Calculated properties

We ran TM on the Sc₂Ga₃AlN₆(010) surface (Cmmm, orthorhombic) (19.2 Å film) and found that its electron affinity (EA) is 3.2 eV.
When the MgCN₂(112̄0) surface (P6₃/mmc, hexagonal) (6.5 Å film) is calculated with r²SCAN+rVV10, the electron affinity (EA) is 1.8 eV.
We ran r²SCAN on Cl at the S position (next to 1 Cr and 2 In) in a sheet of InCrS₃ (1 in 12) (remark: doubtful) and found that its electron affinity (EA) is 4.9 eV.
When a 2D sheet of ordered PtS₀.₅SeTe₀.₅ (P2₁, monoclinic) (1 layer) is calculated with mTASK (remark: doubtful), the electron affinity (EA) is 3.4 eV.
When a (110)-oriented film of Cd₂ZnSe₃ (about 8 Å thick ({21-30} on the underlying hexagonal axes)) is calculated with LDA, the electron affinity (EA) is 4.4 eV.
We ran PBEsol on the (11-20) surface of Pb2CdSTe2 (P-3m1) (13.0 Å film) (remark: doubtful: the cells may differ in a second way, such as a distortion that only some of them made, so their differences needn't come from the stated change) and found that its electron affinity (EA) is 4.1 eV.
When a (100) film of Tl2HSBr (about 12 Å thick (on the ordered crystal's own axes), with In for the outermost Tl) is calculated with PBEsol, the electron affinity (EA) is 3.2 eV.
When the (100) surface of InSb (P42/mnm) (11.9 Å film) is calculated with HSE06, the electron affinity (EA) is 4.0 eV. Experimentally, InSb (phase not stated) has an electron affinity of 4.59 eV (77 K).
We ran r²SCAN on the RbCl₂F(010) surface (Cm, monoclinic) (11.5 Å film) and found that its electron affinity (EA) is 3.3 eV.
When the (010) surface of ZnBi2O4 (C2/m) (3.4 Å film) is calculated with PBEsol, the electron affinity (EA) is 3.7 eV.
We ran r²SCAN on the CaTa₂O₆(010) surface (C2/m, monoclinic) (3.8 Å film) and found that its electron affinity (EA) is 3.6 eV.
When the FrAt(110) surface (Pm3̄m, cubic) (6.6 Å film) is calculated with PBEsol, the electron affinity (EA) is 2.1 eV.